Compound  Symmetry  Theory  ρ [g/cc]  Energy relative to competing phases [meV atom⁻¹]  Crystal binding energy relative to isolated atoms [eV atom⁻¹]  Total density of states (TDOS) at EF [per eV per atom]
NiSn4  P3121, no. 152  r2SCAN meta-GGA  7.73  120  3.50  0.40